Calculated properties

According to HSE06, Co_As in As2 Cd1 (I4122) (1 in 16) has a computed largest Eg near the Fermi energy of 0.866 eV and a computed energy gap between occupied and unoccupied states of 0.866 eV. Experimentally, undoped As2 Cd1 (tetragonal, I4122) has a band gap of 1.0 eV.
According to r2SCAN, neutral Al_Zn (site 2 of 3) in Al1 Ba2 Sn3 Zn4 (P-4m2) (30-atom cell) has an average DOS within approximately ±0.4 eV of the Fermi level of 0.265 states/eV per atom.
According to HSE06, a (110) slab of Ca1 Co1 O5 Te1 (C2/c) (10.1 Å film) has a computed band gap of 3.03 eV.
At the HSE06 level, a (001) slab of Ge1 O2 (C2/m) (15.1 Å film) shows a VBM depth below vacuum of 9.58 eV.